Computed values

Formula & Symmetry & Case & Method & Result \\
\hline
tetragonal FeRh$_{4}$Ge$_{3}$ & No. 123 & - & HSEsol & D(E) averaged from about 0.2 eV below to about 0.2 eV above E$_{F}$ 0.378 states/eV per atom; spin polarization near the Fermi level -11.89 %; max. atomic spin moment m$_{s}$ 3.547 Bohr magnetons \\
BaGa2Sb & P4mm & - & HISS & D(E) averaged from about 0.2 eV below to about 0.2 eV above E$_{F}$ 0.292 states/eV per atom; ⟨v$_{F}$⟩ 5.325 10⁵ m/s \\
hexagonal SrPtAl & No. 189 & lattice fixed to that of CaPtAl & LDA & D(E) averaged from about 0.2 eV below to about 0.2 eV above E$_{F}$ 0.496 states/eV per atom \\
cubic ScZrNi$_{2}$ & No. 225 & - & PBEsol & D(E) averaged from about 0.2 eV below to about 0.2 eV above E$_{F}$ 0.875 states/eV per atom; ⟨v$_{F}$⟩ 3.827 10⁵ m/s; Voigt–Reuss–Hill shear modulus 44.33 GPa; E$_{Hill}$ 120.0 GPa; C$_{11}$ 190.5 GPa; C$_{12}$ 108.7 GPa \\
TiNbGa2As2 & P4mm & - & TPSS & D(E) averaged from about 0.2 eV below to about 0.2 eV above E$_{F}$ 0.494 states/eV per atom \\
monoclinic Al$_{4}$AsSbBi$_{2}$ & No. 10 & under 1.5 GPa pressure & N12 & D(E) averaged from about 0.2 eV below to about 0.2 eV above E$_{F}$ 0.400 states/eV per atom \\
Sc3ZnGa3Ge2 & P-62m & - & rSCAN & D(E) averaged from about 0.2 eV below to about 0.2 eV above E$_{F}$ 0.403 states/eV per atom \\
hexagonal NiCu$_{2}$Sn$_{2}$ & No. 187 & +3.6% shear deformation between [1$\bar{1}$00] and [0001] & HSE06 & D(E) averaged from about 0.2 eV below to about 0.2 eV above E$_{F}$ 0.198 states/eV per atom; energy difference ΔE with respect to the unstrained lattice 3.830 meV per atom; shear stress 1.963 GPa \\